Calculated properties

| Formula | System | Theory | Remark | ICOHP_avg before modification (unbroken backbonds to Al neighbors, lifted surface Al coordinated to 6 added F) [eV] | Modified-surface mean ICOHP for the intact backbonds to Al at a lifted surface Al atom that binds 6 of the introduced F atoms [eV] |
|---|---|---|---|---|---|
| initially bare Al(100), after adsorbing 25.1 F per nm² | 1.27 nm² cell | r²SCAN+rVV10 | a rebuilt layer, which a real surface needn't reach; from a provisional projection | -2.58 | -0.75 |